Calculated properties

r2SCAN+rVV10 predicts that an O atom (in O3Ru; bonded to Ru, and to 2 Si of the surface; one of 2 alike) of reacted RuO4 (split into O2Ru (on Si) and 2 × O (on Si)) on Si(100)-(2×1), with one OH and one H on each dimer, and every OH on the same side of the row (coverage 0.85 per nm²) (remark: other products may be lower) has a bond length O-Ru of 2.20 Å, a shortest bond length O-Si (to the surface) of 1.68 Å, a longest bond length O-Si (to the surface) of 1.71 Å and a height above the adsorbate-free surface's top heavy atom of -2.8 Å.
r2SCAN+rVV10 gives an O atom (bonded to Ru) of intact adsorbed RuO4 on Mo(110) surface with a 1/2 ML (2×1) oxygen overlayer in threefold sites (at a coverage of 0.89/nm²) (remark: partly dissociated, with a bond stretched by over 18%; at best metastable, as a reacted form is lower; a bond of the surface opens) a bond length O-Ru of 1.62 Å and a height above the adsorbate-free surface's top heavy atom of 3.2 Å.
r2SCAN+rVV10 predicts that an O atom (in O4Ru; bonded to Ru, and to C of the surface) of reacted RuO4 (turned into CH3O4Ru (with CH3 from the slab, on Si)) on CH3-terminated amorphous SiO2 (4.1 Si-CH3 nm⁻²) (at a coverage of 0.69/nm²) (remark: one small patch, and a learned potential made the glass; other products may be lower) has a bond length O-Ru of 1.87 Å, a bond length O-C (to the surface) of 1.42 Å and a height above the adsorbate-free surface's top heavy atom of 2.7 Å.